Calculations on tetragonal Ni3Fe4 (I4/mmm) with EAM (force field) (remark: doubtful: it relaxed to a cell whose proportions differ from the given one's by over 8%) yield a bulk modulus K of 140 GPa.
Calculations on trigonal Ir2RuSi2 (P-3m1) with r2SCAN meta-GGA yield a bulk modulus K of 253 GPa.
Calculations on tetragonal AlIn2Mn5 (I4/mmm) with MACE-MPA-0 (machine-learned potential) (remark: doubtful: it relaxed to a cell whose proportions differ from the given one's by over 8%) yield a bulk modulus K of 103 GPa.
With PET-OMAD-S (machine-learned potential), we obtain for rhombohedral Sr4N2HCl (R-3m) a bulk modulus K of 51 GPa.
Calculations on cubic Ba4As2S (Fd-3m) (on the lattice of Ba4P2S) with r2SCAN meta-GGA yield a bulk modulus K of 33 GPa.
With MACE-MPA-0 (machine-learned potential), we obtain for Ti2Fe3Co2 (Cm) a bulk modulus K of 180 GPa.
With PET-OMat-S (machine-learned potential), we obtain for trigonal Lu2S2Te (P-3m1) a bulk modulus K of 67 GPa.
With PET-OMAD-S (machine-learned potential), we obtain for InGa3P3Sb (P3m1) (on the lattice of InGa3As3Sb) a bulk modulus K of 43 GPa.